First-principles data

r2SCAN gives OsAcNaO₆ in P312 an electron effective mass for density of states calculations of 1.1 m_0, an effective density of states in the conduction band at 300 K of 3e+19 cm⁻³, a ΔE to next CB of 0.38 eV, a hole effective mass mp* of 6.2 m_0, a mh* (DOS) of 11 m_0 and a VB effective density of states at 300 K of 8.6e+20 cm⁻³.